Calculations on La2MgGeO6 in Fm-3m, #225 with DFT-r2SCAN yield a bulk modulus of 185 GPa.